When the reaction PH2* + H* → PH* + H2(g) (elimination from an adsorbed fragment; the group's H leaves with the other site's H, and its P atom bonds to that site) at the two atoms of one dimer (Si-PH2 and Si-H) on hydrogen-passivated (2×1) reconstruction of the silicon (001) surface, outside the reaction site (lateral cell area of 2.36 nm²) is calculated with HSE06-D3(BJ)//r²SCAN+rVV10 (remark: not checked against measurements), the reaction energy ΔEr to the isolated products is 1.22 eV, the reaction energy to the adsorbed products, before desorption is 1.13 eV and the energy cost of desorbing the gaseous product from the surface is 0.09 eV. When the ligand dissociation step Ru(acac)2* → Ru(acac)* + acac* over Ru(0001) (acac: acetylacetonate) is calculated with rev-vdW-DF2 (remark: this method puts whole depositions too far uphill), the reaction energy for separately adsorbed reactants and products is 0.21 eV. When the reaction MoOCl4 → MoOCl3* + Cl* at a full inhibitor layer of aniline (bound by aniline → C6H6N* + ½ H2; 2.6 per nm²), less one molecule per cell, on clean Mo(110) surface (slab cell with a surface area of 1.54 nm²) is calculated with rev-vdW-DF2//r²SCAN+rVV10 (remark: not checked against measurements; its electronic state is in doubt), the ΔEr for forming the adsorbed products from the non-interacting reactants is -5.81 eV. When the reaction cyclo[C(CH2CH3)(SiH2)CHCHCHCH]* → (EtCp)* + SiH2* on Si-terminated NiSi2(111) is calculated with RPBE//rev-vdW-DF2 (remark: not checked against measurements), the reaction energy for separately adsorbed reactants and products is -0.27 eV.